{"formula": "TiN(111) with a full monolayer of O at the next-layer N lattice sites and 1/3 ML H bonded to O", "case": "butanal adsorbed, 0.93 nm² periodic slab, gas held at 10 Pa", "xc": "transition-state theory on rev-vdW-DF2//r2SCAN+rVV10", "remark": "not checked against measurements", "base-10 logarithm of the equilibrium fractional coverage of the intact adsorbate at 250 °C, without reactions": -7.2}
{"formula": "bare m-ZrO₂(-111) surface", "case": "recoil ejection of O from the surface, outermost O atom with 2 O-Zr bonds to the surface, 10.6 eV recoil along the outward surface normal, 1.33 nm² cell, 0 K, single trajectory", "xc": "r2SCAN molecular dynamics", "magnetisation integrated within the O's atomic spheres at t = 4.9 fs [μB]": 0.00, "magnetisation integrated within the O's atomic spheres at t = 10.56 fs [μB]": 0.00, "magnetisation integrated within the O's atomic spheres at t = 16.35 fs [μB]": 0.69, "magnetisation integrated within the O's atomic spheres at t = 24.68 fs [μB]": 0.96, "magnetisation integrated within the O's atomic spheres at t = 34.19 fs [μB]": 1.05, "magnetisation integrated within the O's atomic spheres at t = 44.9 fs [μB]": 1.14}
{"formula": "amorphous indium gallium zinc oxide with an atomic ratio of In:Ga:Zn = 4:2:3", "case": "O atom (bonded to 3 In at 2.05 to 2.11 Å), defect-free quenched configuration #2", "xc": "HSE06 on r2SCAN geometries", "remark": "such values missed their lab check; a learned potential made the glass", "¹⁷O C_Q [MHz]": 6.04}
{"formula": "amorphous InGaZnO4 (cooled at 270 K/ps)", "case": "Ga atom (bonded to 4 O; 2.35 Å from the defect) at interstitial H (charge -1; as H on metal; nearest metals Zn at 1.6 Å, In at 2.1 Å, Ga at 2.3 Å, Ga at 2.9 Å and Ga at 3.0 Å)", "xc": "HSE06 on r2SCAN geometries", "remark": "such values missed their lab check; a learned potential made the glass; usually not the lowest form at this charge", "⁷¹Ga C_Q [MHz]": 18.6}
{"formula": "Br⁻ + CClBr⁺ ion-pair channel of gas-phase CClBr₂ under electron impact", "xc": "r2SCAN-D4//ωB97X-D3(BJ)", "remark": "not checked against measurements", "0 K thermochemical limit for the reaction [eV]": 7.86}
{"formula": "In-Zn-O in the amorphous phase (In:Zn at. ratio 1:5)", "case": "O atom (bonded to 1 In and 3 Zn; 3.88 Å from the defect) at interstitial H (charge +1; as a hydroxyl; nearest metals Zn at 2.4 Å, Zn at 2.4 Å, Zn at 2.6 Å, Zn at 2.7 Å and Zn at 2.7 Å)", "xc": "HSE06 on r2SCAN geometries", "remark": "such values missed their lab check; a learned potential made the glass", "¹⁷O C_Q [MHz]": -3.13}
{"formula": "Σ35 (513)[11-2] symmetric tilt grain boundary in bcc Ta", "xc": "DFT-r2SCAN", "remark": "this method missed its lab check; may depend on the cell's size", "grain boundary energy [J/m²]": 1.548, "areal excess volume [Å]": 0.24}
{"formula": "Yb-doped antipolar orthorhombic Pbca ZrO₂ with 6.25% Yb on the cation sites and 1.56% charge-compensating O vacancies on the O sites", "case": "no applied stress, one SQS realization with cell contents Zr₃₀Yb₂O₆₃", "xc": "r2SCAN+rVV10", "V per cation [Å^3]": 33.93}
{"formula": "gaseous ScCp2⁺", "case": "singlet, cation of: bis(cyclopentadienyl)scandium", "xc": "ωB97X-D3(BJ)", "length of the shortest bond between central Sc and ligand C [Å]": 2.385, "max. central atom-ligand distance d(Sc-C) [Å]": 2.391, "Cp(centroid)–Sc–Cp(centroid) angle [deg]": 145}
{"formula": "a-Si₃N₄ with 4.3 NH₂/nm² and 4.3 NH/nm²", "case": "reaction N-H* + SiPh(OMe)3 → N-SiPh(OMe)2* + MeOH (SiPh(OMe)3 = trimethoxy(phenyl)silane), 1.16 nm² periodic slab, gas held at 10 Pa", "xc": "transition-state theory on ωB97M-V//r2SCAN+rVV10", "remark": "r2SCAN+rVV10 missed its lab check on sticking probabilities; its edge-sharing tetrahedra may be unusually reactive; one patch of a glass that a learned potential made; the adsorbed and transition states count from slightly different forms of the surface; the slab has a lower form", "log10(net TOF / s⁻¹) at 150 °C, without competing reactions": -7.4, "log10(net TOF / s⁻¹) at 250 °C, without competing reactions": -6.7, "log10(net TOF / s⁻¹) at 350 °C, without competing reactions": -6.2, "log10(net TOF / s⁻¹) at 450 °C, without competing reactions": -5.8}
{"formula": "diamond cubic silicon", "sg": "Fd-3m", "case": "As on a lattice site, ground-state configuration in each charge state", "xc": "DD-r2SCAN", "diagonal component of the isotropic elastic dipole tensor, P_11 = P_22 = P_33 (charge state +1, E_F at VBM, positive for lattice expansion) [eV]": 1.4}
{"formula": "cubic nickel disilicide", "sg": "Fm-3m", "case": "self-supporting film (orientation (100), thickness 1.79 nm), thickness 13 atomic layers, two Si-terminated surfaces, T = 300 K, I ∥ [011]", "xc": "DFT-r2SCAN", "remark": "not checked against measurements", "conductance per unit width in the ballistic limit (Fermi energy shifted by -0.2 eV) [G₀/nm]": 13.8, "conductance per unit width in the ballistic limit (Fermi energy shifted by -0.1 eV) [G₀/nm]": 13.5, "conductance per unit width in the ballistic limit (Fermi energy shifted by +0.1 eV) [G₀/nm]": 14.6, "conductance per unit width in the ballistic limit (Fermi energy shifted by +0.2 eV) [G₀/nm]": 15.5}